Calculated properties

Compound & Space group & Functional & Electrons per atom (filled shells, Y 4d) & Band centre from the Fermi level (filled shells, Y 4d) [eV] & Electrons per atom (filled shells, Zn 3d) & Band centre from the Fermi level (filled shells, Zn 3d) [eV] \\
\hline
tetragonal CaY2Zn3 & P4/mmm & r²SCAN & 2.6 & -1.71 & 10 & -7.19 \\